Simulation summary

- O6 Ra2 Ta1 Tl1 [Fm-3m], start: r²SCAN: GW (G₀W₀@r2SCAN) calculated band gap 3.92 eV